Computed values

compound  space group  method  remark  energy of mixing from V2Ir3Al and V2Ir3In in the P4/mmm structure [meV/atom]
V4Ir6AlIn  I4/mmm  DFT (LDA)  doubtful: it includes the strain energy of another functional's geometry  30.40